According to r²SCAN+U, monoclinic WO3 (P21/c) (temperature: 300) has a c-axis lattice thermal conductivity at 300 K from the Boltzmann transport equation with r2SCAN+U of 5.43 W/m-K.
According to r²SCAN+U, RbNi$_{2}$GaO$_{6}$ (C2/m) (temperature: 300) has a c-axis lattice thermal conductivity at 300 K from the Boltzmann transport equation with r2SCAN+U of 2.68 W/m-K.
According to r²SCAN+U, Pt$_{2}$TiO$_{6}$ (Pbcn) (temperature: 300) has a c-axis lattice thermal conductivity at 300 K from the Boltzmann transport equation with r2SCAN+U of 33.03 W/m-K.
At the r²SCAN+U level, CsCuO (I4/mmm) (temperature: 300) shows a c-axis lattice thermal conductivity at 300 K from the Boltzmann transport equation with r2SCAN+U of 1.34 W/m-K.